LDA run on ordered Hf0.8Zr0.2Se1.6Te0.4, neutral Zr on the Hf site (site 2 of 4) in a sheet, 30-atom cell (remark: doubtful: the cell may not be fully relaxed) finished: electron affinity = 5.25 eV
LDA run on TiMo2S5Se, 2D form (remark: doubtful) finished: electron affinity = 6.07 eV
WC run on LuAgTe2(100) surface in P-421m, 13.7 Å film finished: electron affinity = 4.44 eV
r2SCAN+rVV10 run on Cu2FeAlO4(10-10) surface in P-3m1, 9.8 Å film finished: electron affinity = 4.75 eV
HSEsol run on M-YTaO4 in C2/c, (110) surface, 4.7 Å film finished: electron affinity = 1.56 eV
r2SCAN run on CdSn4Se5 in I4/m, (100) surface, 14.0 Å film finished: electron affinity = 3.84 eV
TM run on VOBr2 (vanadium oxydibromide) in Immm, 2D form, 1 layer finished: electron affinity = 6.12 eV
HSE06 run on K2PbSnAs2(11-20) surface in P3m1, 6.3 Å film finished: electron affinity = 2.64 eV